Computed values

Formula	Case	Theory	Remark	Result
5-atom Mg nanocluster on adsorbate-free beta-Mo2N(001)	lowest form found, unreacted with the surface	RPBE	the same calculation in r2SCAN+rVV10 missed its lab check; a larger cell may hold a lower, longer shape	energy gain per atom on clustering of isolated adatoms (positive if clustering is favourable) 0.36 eV; adatom detachment energy (one atom, final state an isolated adatom) 0.40 eV; ΔE per atom relative to bulk metal -0.18 eV; binding energy per atom relative to free atoms (positive = bound) 1.51 eV; energy to split into supported clusters of 3 and 2 atoms 0.72 eV
vacuum-separated Hf0.5Zr0.5O2 (111) slab containing 5 cation planes and constructed from the non-centrosymmetric orthorhombic structure (space group Pca2_1)	polar axis c, Hf and Zr in alternate planes, with 4 × (O added as a peroxide) on each face per 45 Å² cell	r2SCAN on r2SCAN+rVV10 geometries	not checked against measurements; includes the effect of the field from its faces' net charge	surface excess energy per unit area relative to the parent crystal and gaseous O2 at 0 K, averaged over both sides 2.180 J/m2; total energy referenced to the bulk monoclinic (P21/c) crystal and isolated O2 molecules at T = 0 K 672.1 meV per cation; surface peroxide formation energy E_f per extra O atom (bare slab reference, O2 reservoir, negative if favorable) 0.543 eV
amorphous In-Ga-Zn oxide (In:Ga:Zn = 4:1:1)	O atom (bonded to 4 In; 3.85 Å from the defect) at interstitial H (charge +1; as a hydroxyl; nearest metals Zn at 2.5 Å, In at 2.6 Å, In at 2.6 Å, In at 3.3 Å and Zn at 3.4 Å)	r²SCAN	not checked against measurements; a learned potential made the glass; without the cell's charged background, about 0.2 eV higher per unit of positive charge; with the core hole its sign may differ	initial-state O 1s core-level binding energy shift relative to the O average in the defect-free film -0.14 eV; O 1s BE shift (initial state only, same atom, defective minus pristine) -0.02 eV
am-InGaZnO4 with a surface OH concentration of 6.9 per nm²	C atom (in C8H19N2OW; bonded to 3 H and C; one of 6 alike) of the adsorbed product of the step O-W(NtBu)2(NMe2)* + H2O → O-W(NtBu)2(OH)* + HNMe2 (earlier: W(NtBu)2(NMe2)2 binds at O-H and loses NMe2 as HNMe2), coverage 0.86 per nm²	r2SCAN ΔSCF on r2SCAN+rVV10 geometries	not checked against measurements; one small patch, and a learned potential made the glass; the surface is metastable, as it has a lower form; the product may have lower forms	core-level C 1s binding-energy shift (relative to C bonded to 3 H and C in gaseous W(NtBu)2(NMe2)2) -0.32 eV; initial-state part of the C 1s shift (relative to C bonded to 3 H and C in gaseous W(NtBu)2(NMe2)2) 0.46 eV; final-state (screening) part of the C 1s shift (relative to C bonded to 3 H and C in gaseous W(NtBu)2(NMe2)2) -0.78 eV
TiN(111) with a complete NH monolayer at the would-be N positions	Hf atom (bonded to 4 F, and to 3 N of the surface) of intact adsorbed HfF4, coverage 1.08 per nm²	r2SCAN ΔSCF on r2SCAN+rVV10 geometries	not checked against measurements; an idealized termination; less sure for a transition metal in a compound	XPS chemical shift of Hf 4f7/2 vs. Hf bonded to 4 F in HfF4(g) (adsorbate-free surface work function added) -6.36 eV; hafnium 4f7/2 chemical shift (initial-state part, relative to hafnium bonded to 4 F in HfF4 vapour, after adding the work function of the surface without adsorbates) -3.47 eV; final-state (FS) term of the Hf 4f7/2 CLS (ref. Hf bound to 4 F in HfF4 gas, adsorbate-free surface WF added) -2.89 eV
(101) surface of α-cristobalite SiO2 with 4.9 Q³ silanols/nm²	band of the skeletal bend at C bonded to O and Ru (mixed with the skeletal bend at Ru bonded to seven C and O; the 3rd highest in wavenumber of 3 such; one mode per cell) at the reacting site after the step O-H* + RuCpEt(CO)2 → O-Ru(C5H5)(CO)2* + C2H6, 1.6 nm² cell	rev-vdW-DF2	not checked against measurements; the product may have lower forms	IIR per cell (E ⊥ surface) 4.9 km/mol
one Re atom on free-standing monolayer 1H-MoTe2 with one Mo vacancy	where it lands	r2SCAN+rVV10	-	q_Bader(Re) -0.01 e; Hirshfeld moment on Re 0.05 Bohr magnetons; total magnetic moment 1 Bohr magnetons; nearest-neighbour Re–Mo distance 2.27 Å; nearest-neighbour Re–Te distance 2.63 Å
clean amorphous Al2O3 surface	ligand transfer O* + TiF4 → O-TiF3* + F*, which hands F to a top Al atom (originally bonded to 3 O), 1.11 nm² cell	transition-state theory on ωB97M-V//r2SCAN+rVV10	not checked against measurements; a higher saddle may lie on the way; one patch of a glass that a learned potential made	log10 of the kinetic constant in s⁻¹ for the adsorbed molecule passing over the barrier at 150 °C 7.2; log10 of the kinetic constant in s⁻¹ for the adsorbed molecule passing over the barrier at 250 °C 8.2; log10 of the kinetic constant in s⁻¹ for the adsorbed molecule passing over the barrier at 350 °C 8.9
amorphous GaZnO_x (Ga/Zn = 1/5)	Zn atom (with a share of the trapped electrons; neighbours O at 1.95 and 2.13 Å; H at 1.64 Å; nearest metal Zn at 2.40 Å; 1.6 Å from the defect) at an O vacancy holding one H (charge -1; as H on metal; the missing O was bonded to 1 Ga and 3 Zn; nearest metals Zn at 1.6 Å, Zn at 2.2 Å, Zn at 2.2 Å, Ga at 2.3 Å and Zn at 3.3 Å)	HSE06 ΔSCF on r2SCAN geometries	not checked against measurements; a learned potential made the glass; it may ionize in a larger cell; metals trap two of the electrons, and in HSE06 such forms are almost never as stable as charge +1; without the cell's charged background, about 0.2 eV higher per unit of positive charge	ΔEB(Zn 2p) with respect to the pristine-film Zn average 0.10 eV
(110)-oriented silicon with hydrogen surface termination outside the reaction site	band of the Si-H stretch of SiH bonded to three Si (one mode per cell) beside the reacting site before the step SiH2Cl2(g) → SiHCl2* + H* (at two bonded surface atoms (bare Ge and bare Ge)), 1.3 nm² cell	r2SCAN+rVV10	-	harmonic frequency ω 2143 1/cm; anharmonic frequency (Morse estimate) 2063 1/cm; harmonic frequency with H replaced by D 1541 1/cm
amorphous InGaO_x (In/Ga = 1/2)	H atom (neighbours Ga at 1.80 Å (which has 4 O), In at 1.96 Å (5 O), In at 2.10 Å (5 O); nearest O at 2.40 and 2.40 Å) at interstitial H (charge -1; as H on metal; nearest metals Ga at 1.8 Å, In at 2.0 Å, In at 2.1 Å, Ga at 3.0 Å and Ga at 3.6 Å)	r²SCAN	such values missed their lab check, which had only other elements; a learned potential made the glass; usually not the lowest form at this charge; the sign means little, as η is near 1	²H quadrupole coupling constant C_Q 0.045 MHz; asymmetry parameter η of the electric field gradient tensor 0.93
reaction Si(OH)3-OH + H2O (Si–O cleavage, aq)	no further explicit waters, etchant at 1 mol/L, associative path	DLPNO-CCSD(T)/CBS//B3LYP-D4 plus ωB97M-V/SMD solvation	this method missed its lab check	activation free energy at 25 °C (largest rise from the reactants or any earlier minimum) 148.4 kJ mol⁻¹; log10 of the per-bond transition state theory rate in s⁻¹ at 25 °C in pure H2O -13.2